Relaxed structures from a DFT study of these cases:
- N on Si's site with added H near the interface of nitrided SiO2 on Si(001)
- N on Si's site near the interface of nitrided SiO2 on Si(001)

They can include metastable forms and reference structures, such as a clean host or a free molecule. Learned potentials proposed many of the starting structures, and made any amorphous part.

A periodic cell (H5N10O79Si168, charge +1), relaxed in r2SCAN:
262
Lattice="12.1738 0 0 0 12.1738 0 0.1774 0.0424 29.7856" pbc="T T T"
O 0.717 5.784 0.16
O 4.843 9.841 0.198
Si 10.68 11.738 0.343
Si 1.595 0.305 0.379
O 7.193 2.614 0.354
Si 8.746 3.069 0.581
Si 3.996 5.399 0.574
Si 10.747 7.905 0.611
Si 6.337 10.377 0.633
Si 5.758 1.928 0.693
O 1.262 3.425 0.661
Si 8.468 7.017 0.745
Si 3.39 9.283 0.745
Si 0.052 6.369 1.581
Si 9.773 1.273 1.75
Si 1.386 2.222 1.764
Si 10.924 9.898 1.827
Si 4.812 3.679 1.92
Si 8.597 4.994 1.914
Si 3.718 7.296 1.913
Si 7.321 8.659 1.936
Si 6.074 0.047 2.034
Si 2.396 10.952 1.98
Si 11.621 1.857 3.121
Si 10.547 5.491 3.129
Si 8.008 0.632 3.235
Si 6.697 4.358 3.19
Si 1.804 6.757 3.172
Si 3.041 2.982 3.282
Si 5.513 7.944 3.276
Si 9.148 9.309 3.266
Si 0.575 10.325 3.266
Si 4.202 11.66 3.333
Si 7.323 2.507 4.511
Si 11.033 3.676 4.528
Si 2.38 4.87 4.545
Si 9.861 7.387 4.506
Si 12.187 0.044 4.559
Si 6.117 6.124 4.616
Si 1.239 8.535 4.612
Si 4.849 9.785 4.617
Si 3.643 1.258 4.731
Si 8.574 11.047 4.687
Si 9.143 3.151 5.833
Si 5.539 1.881 5.947
Si 4.242 5.493 5.904
Si 8.001 6.76 5.874
Si 6.706 10.398 5.943
Si 1.785 0.625 6.025
Si 0.603 4.245 5.99
Si 11.623 8.008 5.997
Si 3.032 9.164 6
Si 10.417 11.653 6.003
Si 9.69 1.353 7.209
Si 6.107 0.036 7.29
Si 4.862 3.681 7.296
Si 8.556 4.941 7.256
Si 12.206 6.132 7.291
Si 3.687 7.312 7.296
Si 7.375 8.566 7.265
Si 1.129 2.401 7.425
Si 11.092 9.872 7.424
Si 2.413 10.984 7.404
Si 7.937 0.666 8.592
Si 6.717 4.315 8.621
Si 10.361 5.6 8.623
Si 5.551 7.921 8.621
Si 9.202 9.208 8.626
Si 4.316 11.569 8.641
Si 11.334 1.912 8.741
Si 3.035 3.022 8.669
Si 1.877 6.682 8.656
Si 0.702 10.453 8.984
Si 8.827 11.102 9.93
Si 3.597 1.157 9.991
Si 7.322 2.466 9.959
Si 10.93 3.818 9.995
Si 2.498 4.872 10.032
Si 6.15 6.124 10.019
Si 9.777 7.392 10.014
Si 5.019 9.758 9.989
Si 1.351 8.479 10.074
N 0.405 11.623 10.34
Si 10.937 0.17 10.409
Si 1.72 0.317 11.236
Si 5.477 1.811 11.284
Si 9.148 3.127 11.328
Si 0.654 4.232 11.342
Si 6.914 10.408 11.291
Si 4.334 5.508 11.399
Si 7.983 6.726 11.385
Si 11.65 7.872 11.378
Si 3.2 9.084 11.409
Si 10.032 1.221 12.418
Si 1.276 2.296 12.573
Si 6.144 12.174 12.604
Si 4.994 3.641 12.659
Si 8.575 4.889 12.75
Si 7.362 8.561 12.713
Si 12.249 6.021 12.768
Si 3.759 7.311 12.836
Si 2.496 10.874 12.751
Si 11.123 9.457 12.993
Si 8.115 0.606 13.694
Si 3.162 2.977 13.915
Si 11.68 1.796 14.003
Si 4.335 11.539 14.022
Si 6.781 4.223 14.094
Si 10.425 5.394 14.12
Si 1.858 6.706 14.136
Si 9.127 9.178 14.122
Si 5.607 7.957 14.191
Si 0.701 10.351 14.23
Si 7.526 2.306 15.231
Si 3.792 1.214 15.34
Si 2.548 4.78 15.309
Si 8.575 11.155 15.279
Si 9.838 7.265 15.383
Si 12.221 0.051 15.521
Si 11.082 3.541 15.469
Si 6.201 6.017 15.488
Si 4.999 9.861 15.54
Si 1.216 8.475 15.612
Si 5.836 1.288 16.513
Si 1.915 0.903 16.724
Si 9.406 2.395 16.651
Si 0.921 3.85 16.692
Si 4.195 5.782 16.698
Si 7.948 6.96 16.724
Si 6.653 11.222 16.66
Si 10.158 12.168 16.693
Si 3.23 8.871 16.806
Si 11.411 8.065 16.895
H 10.828 9.436 16.901
O 3.724 7.322 16.984
O 7.255 8.468 17.001
O 1.435 2.389 17.265
H 5.728 1.925 17.853
O 0.757 4.88 17.942
O 2.368 12.125 17.981
O 9.03 3.205 18.07
O 4.23 5.135 18.196
N 9.992 11.329 18.231
N 7.219 10.801 18.316
N 3.034 9.466 18.441
O 0.438 10.467 18.378
Si 7.06 9.1 18.504
Si 1.982 10.78 18.812
Si 8.435 6.688 19.028
O 5.59 8.736 19.029
Si 8.499 11.662 19.08
Si 11.225 10.575 19.216
O 8.22 1.089 19.259
Si 11.215 7.466 19.254
O 8.164 8.287 19.393
Si 8.399 2.694 19.484
Si 0.86 5.211 19.525
O 7.165 5.846 19.543
Si 4.094 8.727 19.62
Si 3.826 5.57 19.717
N 9.972 6.207 19.67
O 0.455 6.782 19.71
O 6.925 3.288 19.858
O 3.739 7.175 19.921
O 2.358 4.964 20.067
N 10.989 9.016 20.058
O 11.894 4.334 20.267
O 1.991 11.028 20.404
O 11.351 11.705 20.391
Si 6.565 4.724 20.538
O 8.775 11.142 20.593
Si 10.381 4.788 20.696
O 4.966 4.907 20.657
N 9.402 3.296 20.778
O 4.053 9.605 20.983
Si 10.092 11.675 21.42
Si 2.924 10.571 21.649
Si 10.737 9.014 21.801
O 7.341 4.985 21.939
O 9.812 0.899 22.076
O 10.5 5.336 22.235
O 9.42 8.194 22.247
Si 9.297 2.402 22.304
O 3.477 11.937 22.305
O 10.486 10.5 22.428
O 12.034 8.469 22.602
O 2.155 9.707 22.761
O 7.832 2.24 23.02
O 5.833 0.51 23.092
O 10.367 3.01 23.334
Si 7.038 5.643 23.389
Si 10.983 4.486 23.537
O 5.44 5.527 23.465
O 7.427 7.21 23.536
Si 4.296 0.321 23.571
O 0.416 4.433 23.614
Si 0.941 9.114 23.629
Si 8.731 8.167 23.729
Si 6.976 1.236 23.989
O 2.886 5.251 24.009
O 3.839 1.775 24.164
O 8.376 9.649 24.313
O 7.779 4.779 24.542
O 7.915 0.083 24.572
Si 4.363 5.439 24.639
O 1.42 7.923 24.608
O 0.363 10.288 24.566
Si 1.564 4.648 24.722
H 9.653 7.531 24.663
O 4.138 11.402 24.756
O 10.359 5.04 24.916
O 10.274 11.445 25.092
O 6.176 1.968 25.236
Si 8.717 10.998 25.165
Si 4.616 2.467 25.443
O 4.651 4.09 25.492
O 4.511 6.799 25.502
O 1.873 3.305 25.559
Si 8.962 4.647 25.65
Si 11.653 10.925 25.746
O 1.079 5.659 25.863
O 5.344 9.4 25.91
Si 0.879 7.232 25.97
O 11.482 7.445 26.239
Si 4.34 10.662 26.162
O 9.038 3.151 26.267
Si 5.247 7.87 26.474
O 0.333 12.071 26.495
O 2.96 10.012 26.735
O 8.341 10.778 26.722
O 6.724 7.366 26.812
N 3.764 2.061 26.912
O 8.703 5.664 26.858
O 11.256 9.889 26.915
Si 2.277 2.945 27.088
O 1.676 7.782 27.25
O 9.198 8.212 27.262
Si 10.797 8.414 27.331
O 4.836 11.758 27.267
O 10.778 1.507 27.501
Si 8.134 7.021 27.496
Si 9.372 2.281 27.602
O 1.141 2.031 27.746
Si 2.847 8.742 27.748
Si 12.225 0.859 27.77
H 7.244 1.358 27.801
O 4.275 7.957 27.774
N 8.21 1.063 27.875
Si 4.196 0.861 28.062
O 2.313 4.258 28.067
Si 8.418 11.561 28.138
O 11.324 8.107 28.815
O 9.504 3.331 28.853
O 9.841 11.339 28.912
O 2.933 0.431 28.989
O 5.333 1.489 29.032
O 7.925 6.807 29.073
O 7.274 10.869 29.054
H 5.096 5.646 29.212
O 2.54 9.188 29.259
N 0.194 0.121 29.355
Si 2.061 4.715 29.62

A periodic cell (H5N10O79Si168, charge -1), relaxed in r2SCAN:
262
Lattice="12.1738 0 0 0 12.1738 0 0.1774 0.0424 29.7856" pbc="T T T"
O 0.725 5.752 0.167
O 4.832 9.811 0.179
O 7.185 2.574 0.321
Si 10.669 11.71 0.344
Si 1.588 0.276 0.385
Si 8.734 3.034 0.572
O 1.263 3.381 0.64
Si 4.005 5.369 0.586
Si 10.738 7.861 0.618
Si 6.327 10.343 0.621
Si 5.749 1.902 0.688
Si 3.384 9.251 0.748
Si 8.455 6.977 0.752
Si 0.043 6.32 1.595
Si 9.762 1.246 1.747
Si 1.38 2.194 1.767
Si 10.91 9.862 1.82
Si 4.824 3.648 1.93
Si 8.582 4.944 1.911
Si 3.711 7.266 1.923
Si 7.297 8.621 1.926
Si 6.063 0.016 2.01
Si 2.386 10.917 1.98
Si 11.613 1.825 3.121
Si 10.532 5.416 3.121
Si 7.986 0.603 3.22
Si 6.707 4.307 3.224
Si 1.796 6.723 3.185
Si 3.042 2.958 3.273
Si 5.501 7.916 3.295
Si 9.125 9.263 3.251
Si 0.56 10.286 3.263
Si 4.203 11.627 3.318
Si 12.171 0.007 4.55
Si 9.822 7.311 4.462
Si 7.35 2.454 4.555
Si 11.033 3.626 4.56
Si 2.378 4.832 4.558
Si 6.109 6.086 4.627
Si 1.212 8.498 4.624
Si 4.818 9.764 4.633
Si 3.667 1.235 4.702
Si 8.521 11.008 4.652
Si 9.185 3.047 5.914
Si 4.23 5.481 5.918
Si 7.998 6.695 5.886
Si 11.565 7.891 5.942
Si 10.366 11.581 5.947
Si 1.808 0.613 5.968
Si 5.536 1.856 5.963
Si 0.616 4.192 6.019
Si 2.987 9.175 6.028
Si 6.676 10.373 5.959
Si 6.077 0.017 7.321
Si 9.776 1.221 7.3
Si 4.879 3.68 7.305
Si 8.593 4.88 7.28
Si 12.201 6.08 7.306
Si 3.647 7.312 7.3
Si 7.332 8.51 7.254
Si 10.966 9.736 7.283
Si 1.196 2.341 7.429
Si 2.332 11.022 7.418
Si 7.941 0.598 8.625
Si 6.739 4.296 8.633
Si 5.503 7.918 8.626
Si 9.149 9.094 8.62
Si 3.066 3.064 8.691
Si 10.434 5.39 8.672
Si 1.816 6.798 8.677
Si 4.241 11.626 8.68
Si 11.582 1.471 8.793
Si 0.391 10.602 8.775
N 11.629 11.968 9.525
Si 7.395 2.458 9.966
Si 11.101 3.518 10.011
Si 2.482 4.951 10.029
Si 6.147 6.124 10.017
Si 9.809 7.273 10.005
Si 1.195 8.683 10.034
Si 4.882 9.757 9.981
Si 8.58 10.94 9.967
Si 3.671 1.258 10.079
Si 10.599 11.627 10.981
Si 1.81 0.62 11.318
Si 5.562 1.87 11.298
Si 9.224 3.093 11.316
Si 6.735 10.351 11.31
Si 0.707 4.25 11.399
Si 4.325 5.557 11.4
Si 7.984 6.72 11.382
Si 11.611 7.926 11.392
Si 3.068 9.185 11.396
Si 9.986 1.217 12.477
Si 6.137 0.024 12.619
Si 11.086 9.88 12.605
Si 1.418 2.426 12.714
Si 5.017 3.696 12.674
Si 8.624 4.884 12.725
Si 12.246 6.091 12.735
Si 7.373 8.571 12.718
Si 2.482 11.043 12.722
Si 3.724 7.393 12.801
Si 8.09 0.63 13.748
Si 11.714 1.833 13.989
Si 3.239 3.091 14.039
Si 9.239 9.257 13.988
Si 4.327 11.581 14.031
Si 6.814 4.263 14.085
Si 10.447 5.442 14.109
Si 1.857 6.751 14.128
Si 0.67 10.393 14.132
Si 5.599 7.995 14.174
Si 7.505 2.343 15.259
Si 9.834 7.356 15.311
Si 8.591 11.144 15.268
Si 3.818 1.252 15.378
Si 2.568 4.881 15.37
Si 12.235 0.071 15.491
Si 11.084 3.576 15.451
Si 6.203 6.058 15.473
Si 5.01 9.904 15.534
Si 1.219 8.562 15.56
Si 5.85 1.294 16.558
Si 9.414 2.423 16.637
Si 1.911 0.938 16.715
Si 0.914 3.886 16.683
Si 4.21 5.86 16.713
Si 7.975 7.01 16.673
Si 6.677 11.229 16.653
Si 10.168 12.193 16.667
Si 3.231 8.927 16.786
Si 11.415 8.102 16.852
H 10.824 9.467 16.938
O 3.765 7.401 17.037
O 7.257 8.499 17.003
O 1.428 2.424 17.258
H 5.751 1.895 17.916
O 0.72 4.884 17.962
O 2.353 12.181 18.003
O 9.037 3.223 18.075
O 4.274 5.196 18.211
N 10.003 11.371 18.23
N 7.229 10.817 18.329
N 3.046 9.52 18.438
O 0.447 10.491 18.378
Si 7.071 9.117 18.505
Si 1.985 10.822 18.807
Si 8.449 6.698 18.978
O 5.607 8.76 19.058
Si 8.509 11.681 19.073
Si 11.222 7.482 19.211
Si 11.227 10.596 19.196
O 8.225 1.106 19.287
O 8.171 8.289 19.386
Si 8.403 2.711 19.479
Si 0.863 5.237 19.529
O 7.183 5.852 19.514
Si 4.097 8.763 19.604
Si 3.836 5.616 19.718
N 9.98 6.216 19.655
O 0.458 6.809 19.709
O 6.929 3.303 19.867
O 3.731 7.217 19.941
N 10.989 9.03 20.038
O 2.369 4.997 20.061
O 11.912 4.368 20.312
O 1.983 11.055 20.408
O 11.364 11.711 20.393
Si 6.573 4.751 20.517
O 8.784 11.155 20.591
Si 10.384 4.815 20.692
O 4.976 4.952 20.666
N 9.41 3.311 20.779
O 4.051 9.631 20.983
Si 10.101 11.681 21.411
Si 2.914 10.583 21.639
Si 10.734 9.02 21.77
O 7.352 5.008 21.922
O 9.83 0.903 22.083
O 10.483 5.351 22.245
O 9.415 8.202 22.227
Si 9.306 2.406 22.29
O 3.467 11.943 22.315
O 10.488 10.5 22.421
O 12.023 8.466 22.587
O 2.145 9.716 22.757
O 7.839 2.235 23.015
O 5.837 0.503 23.094
O 10.367 3.015 23.334
Si 7.052 5.638 23.378
Si 10.981 4.492 23.531
O 5.455 5.511 23.473
O 7.438 7.204 23.549
Si 4.299 0.316 23.571
O 0.417 4.437 23.608
Si 0.931 9.105 23.611
Si 8.742 8.168 23.711
Si 6.984 1.234 23.983
O 2.896 5.232 24
O 3.844 1.77 24.163
O 8.371 9.647 24.299
O 7.795 4.761 24.523
O 7.921 0.081 24.573
Si 4.37 5.425 24.636
H 9.675 7.544 24.641
O 1.413 7.907 24.585
O 0.357 10.263 24.573
Si 1.568 4.638 24.713
O 4.145 11.395 24.757
O 10.37 5.028 24.925
O 10.275 11.427 25.099
O 6.179 1.964 25.233
Si 8.716 10.988 25.158
Si 4.618 2.457 25.445
O 4.652 4.081 25.499
O 4.509 6.791 25.492
O 1.87 3.294 25.551
Si 8.967 4.624 25.641
Si 11.649 10.898 25.754
O 1.095 5.653 25.856
O 5.345 9.387 25.909
Si 0.879 7.224 25.953
O 11.481 7.426 26.227
Si 4.342 10.65 26.162
O 9.038 3.127 26.256
Si 5.245 7.856 26.47
O 0.333 12.041 26.501
O 2.963 10 26.733
O 8.335 10.754 26.711
O 8.69 5.637 26.848
O 6.719 7.347 26.811
N 3.755 2.043 26.904
O 11.251 9.859 26.921
Si 2.268 2.93 27.083
O 1.67 7.782 27.23
O 9.195 8.182 27.25
Si 10.794 8.381 27.332
O 4.834 11.746 27.266
O 10.771 1.478 27.486
Si 8.13 6.993 27.494
Si 9.366 2.253 27.593
O 1.127 2.015 27.728
Si 2.845 8.729 27.745
Si 12.219 0.835 27.773
H 7.237 1.337 27.819
O 4.269 7.938 27.763
N 8.202 1.034 27.859
Si 4.183 0.845 28.061
O 2.311 4.239 28.063
Si 8.411 11.534 28.132
O 9.497 3.301 28.841
O 11.312 8.052 28.812
O 9.835 11.314 28.901
O 2.917 0.411 28.978
O 5.317 1.483 29.019
O 7.264 10.833 29.035
O 7.925 6.77 29.067
H 5.09 5.625 29.212
O 2.534 9.157 29.256
N 0.185 0.099 29.353
Si 2.067 4.684 29.627

A periodic cell (H5N10O79Si168, charge -1), relaxed in r2SCAN:
262
Lattice="12.1738 0 0 0 12.1738 0 0.1774 0.0424 29.7856" pbc="T T T"
O 0.781 5.771 0.173
O 4.883 9.85 0.179
O 7.244 2.61 0.322
Si 1.634 0.294 0.39
Si 10.717 11.727 0.353
Si 8.794 3.061 0.585
O 1.318 3.401 0.65
Si 4.068 5.387 0.594
Si 10.79 7.882 0.62
Si 6.384 10.367 0.624
Si 5.812 1.925 0.685
Si 3.438 9.281 0.742
Si 8.511 6.995 0.757
Si 0.102 6.351 1.598
Si 9.822 1.269 1.757
Si 1.44 2.213 1.774
Si 10.969 9.881 1.829
Si 4.902 3.669 1.942
Si 8.649 4.977 1.932
Si 3.777 7.301 1.909
Si 7.371 8.65 1.925
Si 6.139 0.043 2.012
Si 2.444 10.94 1.985
Si 11.672 1.855 3.13
Si 8.058 0.624 3.241
Si 10.59 5.469 3.155
Si 1.858 6.777 3.165
Si 3.112 2.984 3.271
Si 6.79 4.319 3.257
Si 5.58 7.934 3.273
Si 9.192 9.293 3.269
Si 0.619 10.316 3.272
Si 4.274 11.65 3.308
Si 2.46 4.896 4.511
Si 9.899 7.376 4.522
Si 0.069 0.042 4.56
Si 7.454 2.464 4.602
Si 11.088 3.657 4.567
Si 6.182 6.122 4.628
Si 1.267 8.529 4.634
Si 4.915 9.778 4.601
Si 3.75 1.258 4.692
Si 8.606 11.034 4.679
Si 0.692 4.307 5.942
Si 4.295 5.517 5.903
Si 8.059 6.724 5.906
Si 1.892 0.649 5.955
Si 5.616 1.864 5.974
Si 9.301 3.034 5.998
Si 11.639 8.005 6.032
Si 3.093 9.175 5.97
Si 6.754 10.381 5.957
Si 10.452 11.618 5.983
Si 6.2 0.026 7.326
Si 1.313 2.489 7.297
Si 4.959 3.717 7.278
Si 8.643 4.896 7.29
Si 0.062 6.126 7.311
Si 3.695 7.332 7.3
Si 7.403 8.537 7.281
Si 2.472 11.008 7.333
Si 9.948 1.202 7.431
Si 11.075 9.881 7.436
Si 3.13 3.133 8.633
Si 6.785 4.308 8.637
Si 5.546 7.931 8.632
Si 4.337 11.611 8.633
Si 8.04 0.579 8.681
Si 10.459 5.426 8.678
Si 1.841 6.833 8.679
Si 9.197 9.147 8.678
Si 11.901 1.62 8.789
Si 0.666 10.751 8.845
N 0.657 0.265 9.569
Si 3.7 1.271 9.957
Si 7.393 2.444 9.962
Si 11.098 3.548 10.008
Si 2.485 4.968 10.018
Si 6.153 6.122 10.021
Si 9.807 7.285 10.025
Si 4.871 9.746 9.993
Si 1.183 8.701 10.051
Si 8.575 10.928 10.083
Si 1.713 0.584 11.014
Si 5.535 1.852 11.287
Si 9.22 3.033 11.328
Si 6.692 10.327 11.338
Si 10.492 11.499 11.255
Si 0.673 4.298 11.374
Si 4.316 5.552 11.396
Si 7.973 6.702 11.398
Si 11.573 7.961 11.424
Si 3.051 9.134 11.387
Si 9.814 1.137 12.566
Si 1.236 2.356 12.571
Si 2.288 10.996 12.602
Si 6.039 12.172 12.627
Si 4.96 3.667 12.656
Si 8.579 4.834 12.721
Si 12.191 6.1 12.736
Si 7.312 8.533 12.744
Si 3.676 7.359 12.816
Si 10.893 9.783 12.765
Si 7.928 0.646 13.834
Si 3.122 2.993 13.918
Si 11.603 1.774 13.977
Si 4.159 11.573 13.95
Si 6.746 4.238 14.092
Si 10.393 5.401 14.107
Si 1.796 6.718 14.13
Si 9.11 9.146 14.123
Si 0.551 10.343 14.137
Si 5.53 7.97 14.179
Si 3.705 1.219 15.335
Si 7.371 2.349 15.344
Si 2.483 4.791 15.305
Si 8.48 11.115 15.292
Si 11.02 3.531 15.44
Si 9.743 7.247 15.381
Si 12.154 0.032 15.492
Si 6.128 6.035 15.475
Si 4.883 9.89 15.491
Si 1.142 8.524 15.559
Si 5.7 1.282 16.589
Si 9.337 2.397 16.642
Si 1.825 0.902 16.705
Si 0.845 3.842 16.671
Si 4.128 5.788 16.682
Si 7.887 6.949 16.72
Si 6.565 11.226 16.661
Si 10.078 12.161 16.662
Si 3.143 8.867 16.772
Si 11.343 8.062 16.86
H 10.754 9.429 16.93
O 3.651 7.325 16.995
O 7.224 8.48 16.993
O 1.353 2.386 17.267
O 0.698 4.876 17.929
H 5.499 1.822 17.961
O 2.31 12.138 17.974
O 9.018 3.203 18.09
O 4.201 5.145 18.191
N 9.931 11.335 18.227
N 7.141 10.804 18.335
N 2.981 9.469 18.425
O 0.393 10.471 18.374
Si 7.015 9.098 18.491
Si 1.938 10.787 18.794
Si 8.379 6.691 19.014
O 5.545 8.708 19.006
Si 8.439 11.658 19.073
Si 11.17 7.462 19.215
Si 11.171 10.574 19.188
O 8.166 1.089 19.282
O 8.118 8.292 19.394
Si 8.366 2.692 19.485
Si 0.816 5.212 19.503
O 7.114 5.871 19.584
Si 4.047 8.721 19.583
Si 3.785 5.573 19.704
N 9.922 6.204 19.666
O 0.406 6.779 19.701
O 6.894 3.297 19.86
O 3.688 7.176 19.926
N 10.952 9.012 20.041
O 2.315 4.964 20.052
O 11.859 4.334 20.266
O 1.964 11.04 20.395
O 11.311 11.697 20.375
Si 6.521 4.726 20.542
O 8.728 11.143 20.594
Si 10.345 4.795 20.682
O 4.918 4.905 20.661
N 9.373 3.294 20.783
O 4.027 9.604 20.953
Si 10.055 11.666 21.402
Si 2.908 10.57 21.621
Si 10.722 9.012 21.775
O 7.308 4.958 21.949
O 9.797 0.888 22.079
O 10.483 5.33 22.233
O 9.421 8.177 22.246
Si 9.293 2.395 22.294
O 3.477 11.925 22.299
O 10.457 10.493 22.414
O 12.023 8.478 22.589
O 2.15 9.71 22.749
O 7.835 2.234 23.032
O 5.84 0.495 23.087
O 10.372 2.998 23.324
Si 7.037 5.632 23.391
Si 10.981 4.477 23.522
O 5.436 5.544 23.475
O 7.44 7.194 23.549
Si 4.302 0.303 23.561
O 0.416 4.429 23.619
Si 0.936 9.111 23.611
Si 8.746 8.151 23.729
Si 6.984 1.219 23.985
O 2.888 5.253 24.019
O 3.846 1.757 24.159
O 8.395 9.633 24.321
O 7.774 4.764 24.548
O 7.921 0.063 24.568
Si 4.366 5.434 24.647
O 1.416 7.915 24.589
O 0.374 10.28 24.568
Si 1.564 4.646 24.726
H 9.669 7.518 24.664
O 4.155 11.386 24.751
O 10.36 5.028 24.906
O 10.294 11.445 25.087
O 6.182 1.948 25.234
Si 8.74 10.989 25.16
Si 4.625 2.451 25.436
O 4.661 4.074 25.479
O 4.521 6.784 25.527
O 1.886 3.306 25.565
Si 8.967 4.635 25.645
Si 11.668 10.921 25.748
O 1.085 5.66 25.867
O 5.361 9.388 25.913
Si 0.889 7.235 25.962
O 11.493 7.446 26.236
Si 4.363 10.657 26.163
O 9.054 3.143 26.271
Si 5.264 7.861 26.488
O 0.357 12.06 26.498
O 2.983 10.013 26.74
O 8.378 10.771 26.718
O 8.716 5.659 26.848
O 6.74 7.36 26.834
N 3.781 2.051 26.907
O 11.266 9.884 26.915
Si 2.3 2.944 27.093
O 1.693 7.793 27.233
O 9.216 8.202 27.273
Si 10.814 8.408 27.339
O 4.864 11.759 27.258
O 10.808 1.498 27.49
Si 8.155 7.008 27.509
Si 9.404 2.274 27.606
O 1.163 2.029 27.743
Si 12.254 0.849 27.777
H 7.278 1.352 27.82
O 4.29 7.954 27.782
Si 2.865 8.743 27.754
N 8.244 1.053 27.872
Si 4.226 0.86 28.064
O 2.357 4.255 28.07
Si 8.459 11.553 28.137
O 11.354 8.09 28.814
O 9.555 3.323 28.851
O 9.881 11.335 28.911
O 2.964 0.427 28.986
O 5.365 1.5 29.021
O 7.311 10.848 29.033
O 7.964 6.775 29.081
H 5.144 5.642 29.213
O 2.568 9.184 29.264
N 0.231 0.112 29.357
Si 2.123 4.702 29.636
